DFT results

r2SCAN+rVV10 predicts that a cadmium atom occupying a palladium lattice site (CdPd) in RhPdGa (I4mm) (substitution level 1/9) has a N(E) within ~0.4 eV of E_F of 0.558 states/eV per atom.

DFT (PBEsol) gives a neutral calcium vacancy (VCa) in CaZnIn (Pnma) (24-atom supercell) a N(E) within ~0.4 eV of E_F of 0.456 states/eV per atom.

DFT (r2SCAN) predicts that a carbon atom occupying a nitrogen lattice site (CN) (site 1 of 3) in YSc3In2N6 (C2) (substitution level 1/18) has a unit-cell parameter a of 5.684 Å, a lattice parameter b of 9.904 Å, a lattice constant c of 5.626 Å, a mean dopant–neighbour distance over the 6 closest atoms of 2.339 Å and an atomic volume change ΔΩ/Ω_0 of 0.695 %.

r2SCAN+D3(BJ) predicts that In5Ga3Te2Se6 (Cm) has a hole effective mass (harmonic mean over directions) of 0.251 m₀.

DFT (r2SCAN) predicts that a lead atom occupying a tin lattice site (PbSn) in chalcopyrite CdSnAs2 (I-42d) (substitution level 1/8) has a substitutional energy of 0.55 eV.

hybrid DFT (HSE06) gives a (100)-oriented BaIrCu surface (C2/m) (15.9 Å thick film) a calculated VBM–CBM gap of 0.00 eV.

SevenNet-l3i5 (machine-learned potential) predicts that a neutral fluorine vacancy (VF) in POF (P2_1) (36 atoms per supercell, pure elements as reference) (remark: doubtful: it includes the strain energy of another functional's geometry) has a defect formation enthalpy ΔH_f of 4.24 eV.

vdW-DF2 gives a (110)-oriented MoPt5Cu4 surface (P4/mmm) (3.9 Å thick film) a work function φ of 5.58 eV.

DFT (PBEsol) predicts that neutral carbon in an interstitial position (C_{i}) in RuIrO4 (Cmmm) (24-atom supercell) has a N(E) within ~0.4 eV of E_F of 0.445 states/eV per atom.

DFT (r2SCAN) gives Au3InSb2 (I4/mmm) a unit-cell parameter a of 3.982 Å, a lattice constant c of 17.50 Å, a calculated density of 11.36 g/cm³, an average distance from each atom to its closest neighbor of 2.782 Å and a shortest interatomic distance of 2.740 Å.

DFT (r2SCAN) predicts that neutral boron in an interstitial position (B_{i}) in Zr4CuC2 (Cmcm) (28 atoms per supercell, pure elements as reference) has a defect formation enthalpy ΔH_f of 1.04 eV.

rev-vdW-DF2 gives a cadmium atom occupying a silver lattice site (CdAg) (11-fold site) in YAg6Al4 (P-6m2) (substitution level 1/18) a N(E) within ~0.4 eV of E_F of 0.308 states/eV per atom.

hybrid DFT (HSE06) gives a neutral silicon vacancy (VSi) in Y2Pt5Si2 (P4/mmm) (36-atom supercell) a N(E) within ~0.4 eV of E_F of 0.297 states/eV per atom.

DFT (r2SCAN) predicts that a selenium atom occupying a sulfur lattice site (SeS) (next to 3 Re) in Re3SnS4Te4 (R3m) (substitution level 1/16) has a unit-cell parameter a of 7.090 Å, a lattice constant c of 20.69 Å, a mean dopant–neighbour distance over the 3 closest atoms of 2.468 Å and an atomic volume change ΔΩ/Ω_0 of 0.113 %.

DFT (r2SCAN) predicts that Mo substituting for Nb in Ca2LaNbO6 (Pc) (1 in 4) (remark: doubtful) has a maximum local spin moment of 0.577 μ_B.

PET-OMat-S (machine-learned potential) predicts that Zr3PtPd2Zn3 (P-62m) has a cell volume per atom of 17.7 Å³ per atom.

DFT (r2SCAN) predicts that Mg3ScNi4 (P4/mmm) has a N(E) within ~0.2 eV of E_F of 0.583 states/eV per atom.

DFT (r2SCAN) predicts that Pd2PTe3 (P-3m1) has a calculated VBM–CBM gap of 0.00 eV.

B3LYP gives a neutral iodine vacancy (VI) (site 4 of 4) in TeI4 (P-1) (30-atom supercell) a total magnetization of the cell of 1 μ_B and a maximum local spin moment of 0.356 μ_B.

SCAN+rVV10 gives a (001) film of MgZrN2 (film thickness ca. 11 Å, Miller–Bravais indices {11-20} in the hexagonal parent, Ca substitution at the outermost Mg positions) a calculated min. direct gap of 1.556 eV.

r2SCAN+SOC predicts that neutral antisite tin on the gallium sublattice (SnGa) in Ca3PtGa3Sn2 (P31m) (27 atoms per supercell, pure elements as reference) (remark: doubtful: it includes the strain energy of another functional's geometry) has a defect formation enthalpy ΔH_f of -0.03 eV.

hybrid DFT (HSE06) gives a (010)-oriented Pb5CdS6 surface (C2/m) (12.3 Å thick film) a calculated min. direct gap of 2.002 eV.

DFT (PBEsol) predicts that a gold atom occupying a magnesium lattice site (AuMg) in MgLaNO (Pmc2_1) (substitution level 1/8) (remark: doubtful) has a total magnetization of the cell of 0.333 μ_B and a maximum local spin moment of 0.086 μ_B.

DFT (r2SCAN) gives Ti6WO12 (R-3) a formation energy per atom of -2.99 eV atom⁻¹.